{"compound": "SiO₂(101) (α-cristobalite, 4.9 single silanols/nm²)", "system": "band of the O-H stretch of hydrogen-bonded OH bonded to Si (one mode per cell) at the reacting site after the step O-MoCl3(OH)* + H2O → O-MoCl2(OH)2* + HCl (earlier: MoCl5 binds at O-H and loses Cl as HCl, then H2O replaces the grafted group's Cl with OH, releasing HCl), 1.6 nm² surface cell", "method": "r2SCAN+rVV10", "remark": "the product may have lower forms", "mean internuclear distance r of the bonds taking part in the stretch [angstrom]": 0.973, "interatomic force constant along the bond axis, from the Cartesian Hessian [eV/Å²]": 43.8, "d(H···O) [angstrom]": 1.88}